Computed values

At the r²SCAN molecular dynamics level, the recoil ejection of N from the surface of initially bare Cu(111), then modified (added N: 18.2 per nm²) (kick along the outward normal to the N atom, which has 4 N-Cu bonds to the surface and is outermost, 0.66 nm² cell at 0 K, one trajectory after a recoil of 6.513 eV) shows a highest force resisting the escape of N from the surface of 4.47 eV/Å, a vertical rise Δz of N at maximum force of 0.98 Å, a θ<sub>exit</sub> (from the surface normal, as the N comes clear) of 24 °, an in-plane E<sub>k</sub> of the N recoil as it escapes the surface of 0.13 eV, a total kinetic energy of the slab atoms at the moment the N comes clear of 0.35 eV and a max atomic displacement (slab atoms, at the time of N escape) of 0.38 Å.